Calculated properties

Compound & Symmetry & Theory & Remark & Result \\
\hline
NiPt$_{3}$Cu$_{4}$ & Immm & DFT (r2SCAN) & metallic, and in good metals electrons carry most of the heat & K/G 2.90; compressional wave velocity 4.50 km s⁻¹; v$_{t}$ 2.19 km s⁻¹; average speed of sound 2.46 km s⁻¹; Debye temp. 311 K; minimal lattice thermal conductivity (k$_{min}$) 0.90 W/m-K \\
Sc$_{2}$Se$_{2}$S & C2/m & r²SCAN with spin–orbit coupling & - & VB split-off energy 0.35 eV; energy separation of the spin-split valence bands 0.00 meV; spin-splitting coefficient α$_{VB}$ 0.00 eV Å; conduction-electron spin splitting 0.00 meV; CB spin-splitting coefficient α 0.00 eV Å \\
Sc$_{4}$RuAl & C2/c & DFT (r2SCAN) & - & unscreened Drude ħω_p 2.16 eV; lowest bare plasma energy over all polarisations 2.03 eV; lowest volume plasmon energy E$_{p}$ 12.56 eV; plasmonic figure of merit −ε′/ε″ at 633 nm 0.12; solar absorptance of an opaque sample 44 %; T$_{lum}$ (film thickness 10 nm) 32 % \\
Sr$_{2}$Ca$_{6}$Ru & Fm-3m & DFT (r2SCAN) & - & cell volume per atom 41.6 Å3/atom \\
SeAt & P-1 & r²SCAN+rVV10 & - & cell volume per atom 41.3 Å3/atom \\
Ba$_{3}$V$_{2}$O$_{3}$S$_{4}$ & P6$_{3}$ & DFT (r2SCAN) & - & hole mass parallel to the c-axis 0.76 m_0 \\
Li$_{2}$YbGeOS$_{3}$ & Cm & r²SCAN shifted to the HSE06 gap & - & theoretical blueshift of the absorption onset from the bandgap 0.07 eV; threshold energy for direct absorption of 10 per micrometer 2.65 eV; coefficient of direct absorption for 589 nm light 0.00 per μm; limiting efficiency of a 0.5-micrometre-thick solar cell based on the direct absorption spectrum 12.2 % \\
Pt$_{2}$PdSn & P4/mmm & DFT (r2SCAN) & - & Sn 5p orbital occupancy per atom 2.4; occupied Sn 5p band center relative to the Fermi level -5.07 eV \\
Rb2CuICl3 & Aea2 & r²SCAN+U+rVV10 & - & Cl 3p orbital occupancy per atom 5.7; VBM-referenced center of mass of the occupied Cl 3p partial DOS -1.83 eV \\
dicobalt trioxide & Pbca & r²SCAN+U & - & electron DOS effective mass 3.2 m_0; effective density of states at the conduction band edge at 300 K 1.5e+20 per cm³; energy separation between the two lowest conduction bands 0.00 eV; m$_{h}$* 5.2 m_0; hole density-of-states effective mass 16 m_0; N$_{V}$ (300 K) 1.6e+21 per cm³ \\
Rh$_{2}$CuSn & P4/mmm & DFT (r2SCAN) & - & theoretical bandgap 0.00 eV \\
HgHfGeO$_{5}$ & C2/c & r²SCAN shifted to the HSE06 gap & - & threshold energy for direct absorption of 1 per micrometer 3.81 eV; theoretical blueshift of the absorption onset from the bandgap 0.28 eV; threshold energy for direct absorption of 10 per micrometer 4.77 eV; coefficient of direct absorption for 589 nm light 0.00 per μm; limiting efficiency of a 0.5-micrometre-thick solar cell based on the direct absorption spectrum 0.4 % \\